Computed values

monoclinic Ga2O7Si2 [C2/m] by r2SCAN meta-GGA -> m_h* (harmonic average over directions) 1.622 m_e
ScSbO4 [Cmmm], -1.6% uniaxial strain along [010] by r2SCAN meta-GGA -> calculated min. direct gap 2.228 eV